Computed values

1. P4SiSe8 [F-43m]: r²SCAN mean electron effective mass 0.21 m_e
2. RuAsSe [P2<sub>1</sub>], +1% biaxial strain parallel to (001): r2SCAN-L energy relative to the unstrained cell 3.222 meV/atom, mean in-plane stress, positive in tension 3.017 GPa
3. Hf3Co6B3Si2Ge [Fmm2], -0.75% biaxial strain in the (001) plane: HSE06 volume 11.5 Å³/atom
4. MoOs3 [Pmmn], on the lattice of CrOs3: SG4 density of states within about 0.2 eV of the Fermi level 0.709 states/eV per atom